Simulation summary

1. B2 NiTi (Pm-3m): r²SCAN density of states within about 0.2 eV of the Fermi level 1.262 states/eV per atom, mean Fermi velocity 3.612 10⁵ m/s
2. hexagonal YCo5 (P6/mmm, hexagonal), +2.25% biaxial strain in the (0001) plane, other dimensions held: GGA-PBEsol mean distance to the nearest neighbour 2.489 Å, shortest distance from Y to its first shell of neighbours 2.856 Å, longest distance from Y to its first shell of neighbours 3.149 Å